Calculated properties

Task: estimate the r²SCAN+rVV10, without spin-orbit coupling, over all directions result for Cd2MgSSe2 (Cmc2_1, no. 36).
Answer: average electron effective mass 0.18 m0

Task: estimate the an optimally tuned hybrid with spin-orbit coupling result for Cu2CdSiSe4 (Pmn21).
Answer: computed band gap 1.7 eV

Q: What does HSE06 give for CrCs12F28Ir3 (Immm, no. 71)?
A: The computed band gap is 1.4 eV.

Q: What does r2SCAN give for D019 Fe3Ge(0001) surface?
A: The surface energy per unit area is 1.6 J/m².

Task: estimate the r2SCAN result for Cs16F15S(1 1 0) surface (Fm-3m, no. 225) (remark: perhaps lowered by a distortion).
Answer: surface energy per unit area 0.2 J/m²

Q: What does r2SCAN give for AlTa8 (R-3, no. 148)?
A: The E_form is 0.0 eV atom⁻¹.

Q: What does r²SCAN+rVV10 give for niobium ditelluride(0001) surface (P6_3/mmc, no. 194)?
A: The WF is 5.2 eV.

Q: What does evGW0 give for AsBi3Te3 (P2_1/m, no. 11)?
A: The computed band gap is 0.4 eV.

Q: What does r2SCAN give for Ag5InY12(1 1 0) surface (Immm, no. 71)?
A: The surface energy per unit area is 1.1 J/m².

Q: What does r²SCAN+rVV10 give for Sc4HgS2 (Cmcm)?
A: The volumetric mass density is 5.27 g/cm3, the energy relative to competing phases is 4 meV/atom, the atomization energy per atom is 4.83 eV atom⁻¹ and the electronic DOS g(E_F) is 0.62 per eV per atom.

Q: What does HSE06 give for B20 AlPd?
A: The computed band gap is 0.0 eV.

Q: What does HSE06 give for C15Mg32Sb (Im-3m, no. 229)?
A: The computed band gap is 0.0 eV.

Q: What does r2SCAN give for Al3Rh2Sr (P6/mmm, no. 191)?
A: The K_0 is 108 GPa.

Task: estimate the r2SCAN result for HfN4TaTi3 (Cm, no. 8).
Answer: magnetic moment 0.0 Bohr magnetons per atom

Task: estimate the r2SCAN result for ErTa3O9 (P21/m).
Answer: E_form -3.3 eV atom⁻¹

Q: What does r2SCAN give for Mn2O16P5 (P2/c, no. 13)?
A: The E_form is -2.2 eV atom⁻¹.

Task: estimate the PBEsol result for O at an interstitial site in N8SiTi7 (Fm-3m, no. 225).
Answer: O binding energy (one added atom) -0.07 eV, ΔV_rel(O_i) 12.9 Å3 and change in total magnetization of the cell upon insertion of one O atom 0.00 μB

Q: What does r²SCAN+rVV10 give for Bi11In20Se48W (P1, no. 1)?
A: The maximum local magnetic moment is 1.69 μB, the μ_0M_s is 0.00 T and the energy of the lowest non-ferromagnetic order relative to the ferromagnetic state is -3 meV per magnetic atom.

Q: What does HSE06 give for BaCe2EuO6 (Pmc2_1, no. 26)?
A: The E_form is -3.2 eV atom⁻¹.

Task: estimate the r²SCAN+rVV10 result for Ba3MgTl (Pmc21).
Answer: K_0 17 GPa

Task: estimate the an optimally tuned hybrid with spin-orbit coupling result for hexagonal gallium(III) nitride.
Answer: computed band gap 3.5 eV
In experiments on it, the band gap is 3.4 eV (2H).

Q: What does DD-RSH-CAM with spin-orbit coupling give for ordered AgIn0.5Al0.5Se2 (I-4, no. 82)?
A: The computed band gap is 2.0 eV.

Task: estimate the derived from HSE06, and from the study of doping limits (r²SCAN+rVV10, against HSE06's band edges) result for Sc2Te3 (Fddd).
Answer: doping-limit window width 1.56 eV

Q: What does r²SCAN+rVV10 give for C3O2Y8(1 1 0) surface (C2/m, no. 12)?
A: The surface energy per unit area is 1.3 J/m².